Calculated properties

| formula | space group | theory | remark | wavenumber of the most imaginary phonon mode [cm-1] | max. phonon frequency [cm-1] | ωLO,max at Γ [cm-1] |
|---|---|---|---|---|---|---|
| RDP (RDP) | I-42d | r2SCAN | has imaginary modes | -759 | 1407 | 1385 |